Computed values

Compound & Symmetry & System & Method & Remark & Result \\
\hline
ordered BeTe$_{0.6}$Se$_{0.4}$ & No. 119 & - & strained cells' stresses (r²SCAN+rVV10) & - & longitudinal modulus, as AMSET was given it 131 GPa \\
CaB$_{2}$C$_{6}$ & No. 42 & - & r2SCAN & - & lattice thermal conductivity in its best direction at 300 K by the Boltzmann equation in r2SCAN 83.43 W/(m K) \\
ZnIn2GeN4 & I-42m & - & a photodiode's simulation (drift-diffusion, with HSE06's gap and carriers and r²SCAN's spectrum) & for evenly absorbed light, since the calculation absorbs none & photodiode bandwidth 7.97 GHz; saturation current density 1271.0 A/cm² \\
LiTb$_{2}$Bi$_{4}$ & No. 115 & - & Meep, on r²SCAN & - & wire-grid extinction ratio at 193 nm 11.9 dB; wire-grid transmittance at 193 nm 27 % \\
Mn$_{4}$RuGa$_{5}$ & No. 123 & - & r2SCAN & - & shear modulus 48 GPa; Young's modulus 124 GPa \\
Na$_{2}$CdIn & No. 51 & spin-orbit: if heavy & r2SCAN & - & phonon-limited resistivity at 300 K along the best direction in r2SCAN, with any correction for spin-orbit coupling 19.27 μΩ cm; ratio of the highest to the lowest resistivity by direction in r2SCAN, with any correction for spin-orbit coupling 1.19; phonon-limited resistivity at 77 K by Ziman's formula in r2SCAN, with any correction for spin-orbit coupling 4.53 μΩ cm; rise of the phonon-limited resistivity with temperature at 300 K in r2SCAN, with any correction for spin-orbit coupling 0.342 % per K; Drude lifetime of the electrons at 300 K in r2SCAN, with any correction for spin-orbit coupling 11.0 fs; plasma energy in r2SCAN, with any correction for spin-orbit coupling 4.63 eV \\
ZnBeO$_{2}$ & No. 122 & - & a model fitted to full electron-phonon transport (PBEsol, on bands fitted to HSE06's, with spin-orbit coupling) & not converged & best power factor with holes, as a mean over directions, by a model fitted to full matrix elements 6.7 μW/(cm K²) \\
CsRe$_{3}$O$_{6}$F$_{10}$ & No. 2 & - & r2SCAN & - & formation energy -2.3 eV per atom \\